Simulation summary

Task: estimate the r2SCAN on HSE06 geometries result for Cl on O's site next to a vacancy of O in alpha-Al2O3 (R-3c) (charge 0, spin 1/2, about C1 symmetry).
Answer: N↑ − N↓ summed over all Al atoms 0.71 electrons, N↑ − N↓ summed over all Cl atoms 0.02 electrons and N↑ − N↓ summed over all O atoms 0.27 electrons